Calculated properties

r²SCAN with a full core hole predicts that an O atom (neighbours Ga at 1.83 Å (which has 4 O), Ga at 1.87 Å (4 O), In at 2.17 Å (6 O)) in amorphous InGaZnO4 (defect-free, quenched sample 7, 1 eV broadening, energy scale calibrated to ZnO's measured peak) (remark: not checked against measurements; a learned potential made the glass) has a cross section at the 1st of 2 maxima in the O K-edge NEXAFS spectrum of 0.93 Mb and a maximum cross-section σ_max of O K-edge absorption peak 2 of 2 of 0.40 Mb.